[r2SCAN] initially clean Ru(10-10) with 8.7 O atoms added per nm², recoil ejection of O from the surface, PKA: outermost O with 3 O–Ru bonds to the surface, direction: outward normal, cell: 0.92 nm², temperature: 0 K: ⟨d(O-Ru)⟩ to the surface before the kick = 2.03 Å, net atomic charge from Bader analysis of the O atom about to be kicked = -0.78 e, average Bader charge on the bonded Ru neighbours prior to recoil = 0.44 e